Compound & Space group & Case & Method & Relative energy taking the P2/m atomic ordering with 46% unlike-species pairs as zero [meV per atom] \\
\hline
orthorhombic barium strontium magnesium telluride BaSr2MgTe4 & #65 & P2/m ordering, 62% unlike pairs & r²SCAN & -40.23 \\